LAK on r2SCAN geometries predicts that an O atom (bonded to 2 Ga and 2 Zn; to 1 Ga and 3 Zn without the defect; 2.21 Å from the defect) at an O vacancy (charge +2; the missing O was bonded to 1 In, 1 Ga and 1 Zn; nearest metals In at 1.8 Å, Zn at 2.1 Å, Ga at 2.5 Å, Zn at 2.8 Å and Zn at 3.1 Å) in low-density amorphous InGaZnO4 (5.24 g/cm³) (remark: such values missed their lab check; a learned potential made the glass; includes a lasting rearrangement of the glass) has a quadrupole coupling C_Q of ¹⁷O of 3.19 MHz.
RPBE//rev-vdW-DF2 predicts that NO overlayer on θ-CuAl2(001) with Al termination (A = 1.46 nm²) (remark: not checked against measurements; the surface itself rearranges) has a mean adsorption energy per adsorbate (negative if bound) (5.5 per nm²) of -3.07 eV and a mean adsorption energy per adsorbate (negative if bound) (6.8 per nm²) of -2.89 eV.